Calculations on 193Ir Mössbauer spectroscopy of Sr₂IrPd₃Ga₄ (No. 115) with r²SCAN yield an isomer shift (IS) at the Ir site relative to Ir metal of 0.10 mm/s.